Computed values

Re in P6_3/mmc, T2-type planar fault (I3) lying on (0001); r2SCAN (remark: not checked against measurements); planar fault energy: 30.7 mJ/m²; unrelaxed fault energy: 37.0 mJ/m²
Ti5Si3 in P6_3/mcm, cobalt at the titanium position, lowest-energy inequivalent site; r2SCAN (remark: not checked against measurements); defect formation energy of dissolved Co, chemical potentials fixed by bulk Co and bulk Ti: 0.98 eV
loss of one H atom from adsorbed CH3CH2C to the Ni/Si-terminated NiSi(111) surface, leaving CH3CHC* and H*; optB88-vdW//rev-vdW-DF2 (remark: not checked against measurements); reaction energy E_rxn, non-interacting separate adsorbates: -0.28 eV
nitrogen substituting for oxygen in amorphous indium gallium zinc oxide (In:Ga:Zn = 1:2:1), at an O site with original Ga–O bond lengths of 1.82, 1.85 and 2.09 Å, EF at the CBM, referenced to ½N2 and ½O2; DD-PBE0 (remark: a learned potential made the glass; not checked against measurements, and a related check on crystals missed; one site in one model); defect formation energy E^f[X^q] for q = -1: 3.04 eV
CH3-terminated amorphous SiO2 (4.1 Si-CH3 nm⁻²), C atom (bonded to 3 H and C; one of 3 alike) of intact adsorbed AlEt3, coverage 0.69 × 10¹⁴ cm⁻²; r²SCAN ΔSCF on r²SCAN+rVV10 geometries (remark: its lab check passed, but had no case like this; one small patch, and a learned potential made the glass; at best metastable, as a reacted form is lower); C 1s core ionization energy (relative to the vacuum level of the surface with no adsorbate, calibrated using one experimental peak): 288.82 eV
the gas-phase dissociative ionization e⁻ + VO(OMe)2 → V(OMe)2⁺ + O + 2 e⁻; r²SCAN-D4//ωB97X-D3(BJ) (remark: not checked against measurements); thermochemical threshold Eth(0 K): 13.58 eV
a-LaAlO3, reaction La-O + HF → La-F + H-O of one molecule with one La-O bond, at a representative 2.5 Å La–O bond, with the attacked La coordinated by 6 O, and the leaving O by 1 Al and 3 La at 94°, 98° and 141° to that bond; r²SCAN on r²SCAN+rVV10 geometries (remark: the same calculation in r2SCAN+rVV10 missed its lab check on reaction energies; a learned potential made the glass; other bonds change too; the search is unsure in glasses with a metal; the molecule falls apart with no barrier); E(product) − E(empty glass) − E(free molecule): -1.05 eV
3C-SiC, aluminum at the silicon position, charge state -1, free-carrier scattering neglected; PBEsol (partly with r²SCAN force constants) + T-matrix and Boltzmann transport (remark: the same calculation in r2SCAN missed its lab check on dopants that give free carriers; the defect's scattering is probably a little low); lattice thermal conductivity (LTC) with 1 × 10^17 defects/cm^3 at T = 300 K: 483 W m-1 K-1; κL at 300 K with 1 × 10¹⁸ defects/cm³: 482 W m-1 K-1; lattice thermal conductivity at 300 K for a defect concentration of 1 × 10¹⁹ cm⁻³: 473 W m-1 K-1; lattice contribution to the thermal conductivity at 300 K with 1 × 10²⁰ defects per cm³: 416 W m-1 K-1; lattice thermal conductivity at 300 K for a defect concentration of 1 × 10²¹ cm⁻³: 270 W m-1 K-1
P42/nmc tetragonal ZrO2 containing 3.12% gadolinium and 3.12% niobium on the metal sites, σ = 0, single SQS configuration, Zr30GdNbO64; PBEsol (remark: not checked against measurements); ⟨ε∞⟩: 5.59
oxygen-vacancy–nitrogen complex near the interface of an amorphous HfO2 film on amorphous InGaZn4O7, 1.0 Å from interface 1 on the amorphous HfO2 side; r2SCAN (remark: one site in one model; the defect moves or rebonds away from this site; a lower structure may be missing; includes a wider rearrangement of the stack; not checked against measurements); energy change on passivation, atoms exchanged with N2 molecules, Fermi level at midgap of amorphous InGaZn4O7 (negative if exothermic): 3.16 eV; ΔE of the reaction defect + NH3 → passivated defect + 3/2 H2 at EF = midgap of amorphous InGaZn4O7 (ΔE < 0 exothermic): 4.15 eV
H-covered Si(001)-2×1, strained by +3.0% in its plane, reaction Ge (second layer) + Si (top layer) → Ge (top layer) + Si (second layer) (direct exchange between the top two layers; the two bonded atoms swap places directly, with no adatom or vacancy to help), 2.51 nm² cell; HSE06-D3(BJ)//r²SCAN+rVV10 (remark: not checked against measurements); reaction energy (ΔE_rxn): 0.12 eV
Al6Re in Cmcm, rhenium on the aluminum site, 8-fold site with m.. symmetry; PBEsol + dilute-defect thermodynamics with r²SCAN vibrations (remark: not checked against measurements); lg cd at thermal equilibrium, 400 °C, stoichiometric material, cd per lattice site: -11.7; log10 of the equilibrium defect concentration per lattice site at 400 °C with 0.2 at.% excess Al: -19.7; log10 of the equilibrium defect concentration per lattice site at 400 °C with 0.2 at.% excess Re: -2.7
free pair of neutral silicon and nickel atoms, lowest-lying state found, classical elastic scattering, repulsive part of the interaction, vs. relative kinetic energy; scalar-relativistic PBE0 (remark: not checked against measurements); momentum-transfer cross section at 100 eV: 2.80 Å²; momentum-transfer cross section at 300 eV: 1.73 Å²; momentum-transfer cross section at 1000 eV: 0.861 Å²; momentum-transfer cross section at 3000 eV: 0.399 Å²
Si2H6 adsorbate on the silicon-terminated (112) face of tetragonal-phase MoSi2; rev-vdW-DF2; Si–H bond length in the adsorbate: 1.50 Å; adsorbate Si–Si bond length: 2.35 Å
GeH(OH)2-SiH3 in an aqueous medium, starting species, no attack yet on the dash-marked bond; B3LYP-D4/C-PCM; r(Ge–Si_leaving): 2.389 Å
intermediate in the aqueous cleavage of the Ga-As bond of Ga(OH)2(H2O)-AsH2 (a cluster model of GaAs) by acid hydrolysis with H3O⁺, no further explicit waters, etchant at 1 mol/L, hydrolysis; at this point: with the bond whole and no new group other than water on the metal; B3LYP-D4/C-PCM; r(Ga–As_leaving): 2.458 Å